Calculated properties

ring-opening of surface-bound cyclo[CCCCHCH] into CCHCHCC* on the aluminum/iridium-terminated (110) facet of IrAl
functional: harmonic transition-state theory on r2SCAN+rVV10//rev-vdW-DF2
remark: the same calculation in rev-vdW-DF2 missed its lab check on barriers
200 °C forward rate constant, log10(k/s⁻¹): 4.9
300 °C forward rate constant, log10(k/s⁻¹): 6.4
400 °C forward rate constant, log10(k/s⁻¹): 7.5
log10(k_−1/s⁻¹), reverse step, T = 300 °C: -2.0

reaction MoH2(Cp)* → MoH(Cp)* + H* on Mo(111)
functional: harmonic transition-state theory on rev-vdW-DF2
remark: this method missed its lab check on barriers
200 °C forward rate constant, log10(k/s⁻¹): 12.0
300 °C forward rate constant, log10(k/s⁻¹): 12.2
400 °C forward rate constant, log10(k/s⁻¹): 12.4
log10 of the reverse rate constant in s⁻¹ at 300 °C, per site at unit coverages: 10.7